Simulation summary

GLLB-SC predicts that SnBr2I2 in #15 (at 1.5 GPa) has a theoretical energy gap of 3.2 eV.

DFT (PBEsol) gives Hf2InB2 in #65 (on the lattice of Ti2InB2) a ρ(300 K) of 13 μΩ·cm.

r2SCAN+D3(BJ)-ATM predicts that AgGaSe2O8 in #12 (-3% biaxial strain in the (001) plane, other dimensions held) has a theoretical min. direct gap of 2.024 eV.

r2SCAN meta-GGA gives α-BaZrP2O8 in #12 an average Ba-site bond length (6 nearest neighbors) of 2.828 Å.